We ran r2SCAN meta-GGA on Fe1 N3 Ta2 [P6_3/mmc] and found that its formation energy per atom is -0.92 eV atom⁻¹. When N32 Si21 Sr7 [Pm] is calculated with r2SCAN meta-GGA, the formation energy per atom is -1.35 eV atom⁻¹. When K12Ti12TeS29 [C2] is calculated with r²SCANh, the formation energy per atom is -1.56 eV atom⁻¹. When Ge11 O48 Sn12 Te1 [P2/m] is calculated with B3LYP, the formation energy per atom is -1.55 eV atom⁻¹. We ran GGA-PBEsol on As4 Cr1 Mo4 [I4/m] and found that its formation energy per atom is -0.29 eV atom⁻¹. We ran r2SCAN meta-GGA on Mg3 O5 Zn2 [I4/mmm] and found that its formation energy per atom is -2.40 eV atom⁻¹. We ran r2SCAN meta-GGA on Ga3 O12 Ti2 Y3 [Ia-3d] and found that its formation energy per atom is -3.06 eV atom⁻¹. When Al3 In3 S8 Si1 [C2] is calculated with r²SCAN+rVV10, the formation energy per atom is -0.94 eV atom⁻¹.